First-principles data

With PET-OMat-S (machine-learned potential), we obtain for TaNb4N5 (P-6m2) (+1.5% biaxial strain in the (0001) plane) a mean atomic volume of 11 A^3/atom. Calculations on NbW2MoS8 (P3m1) (+1.6% biaxial strain in the (0001) plane) with GFN1-xTB (tight binding) yield a mean atomic volume of 17 A^3/atom. Calculations on Pb2NbSnO6 (P4/mmm) with BLYP yield a mean atomic volume of 15 A^3/atom. Calculations on MnZnTe2 (P-4m2) (-1.5% biaxial strain in the (001) plane) with MACE-MPA-0 (machine-learned potential) yield a mean atomic volume of 31 A^3/atom.